Computed values

RPBE gives the (0 0 1) face of B<sub>2</sub>Os<sub>2</sub>Y [I4/mmm, #139] an adsorption energy of whole N2 in RPBE of -0.41 eV. DFT (r2SCAN) predicts that Al<sub>5</sub>O<sub>12</sub>Tm<sub>3</sub> [Pm, #6] has a formation energy of -3.5 eV/atom. DFT (r2SCAN) predicts that the (1 0 0) face of AgO<sub>3</sub>Ta [C2/c, #15] has a surface energy of 0.7 J/m2. r2SCAN+U gives FeLi<sub>2</sub>O<sub>12</sub>W<sub>3</sub> [P-1, #2] a formation energy of -2.1 eV/atom.